First-principles data

CoNiGa₂ in Pm, monoclinic by TM => volume 12.1 Å³ per atom
NbMoRuNi in F4̄3m, cubic by vdW-DF3-opt1 => density of states within about 0.2 eV of the Fermi level 1.374 states/eV per atom, mean Fermi velocity 2.194 10⁵ m/s